1. α-cristobalite SiO2(101) with 4.9 single silanols per nm², band of the Si-O stretch of OH bonded to Si (mixed with the motion of the slab's own bonds; bend of OH bonded to Si; the lower in wavenumber of 2 such; one mode per cell) at the reacting site before the step Zn-O-H* + Hf(NMe2)4 → Zn-O-Hf(NMe2)3* + HNMe2 (earlier: ZnMe2 binds at O-H and loses Me as CH4, then H2O replaces the grafted group's Me with OH, releasing CH4), 1.6 nm² cell: rev-vdW-DF2 (remark: such values missed their lab check in r2SCAN+rVV10) harmonic wavenumber 881 cm-1